Computed values

Within PBEsol, CoSn2 in Fm-3m (+1% biaxial strain in the (001) plane, other dimensions held) (remark: without LO-TO splitting) is found to have a highest-frequency Γ mode without LO–TO splitting of 175 cm-1.